DFT results

[r2SCAN] ThMnCo₄ [P6₃mc]: magnetization M = 1.7 Bohr magnetons per atom